Calculated properties

substitutional N at the O site in amorphous InGaZnO₄, at an O site originally bonded to Ga at 1.88 Å, Zn at 2.06 Å, Ga at 2.15 Å, In at 2.18 Å; DD-PBE0 (remark: a learned potential made the glass; not checked against measurements, and a related check on crystals missed; a single hole may be bound too weakly; one site in one model; may include the glass's own relaxation; includes a lasting rearrangement of the glass); transition level below conduction band (+1/0): 1.45 eV; transition level above valence band (+1/0): 1.85 eV